| compound | symmetry | functional | heat of formation [eV/atom] |
|---|---|---|---|
| Mg4Ni3Pd | R-3m | r²SCAN | -0.2 |
| Na3Ba2EuBiSb2 | Amm2 | r2SCAN+rVV10 | -1.0 |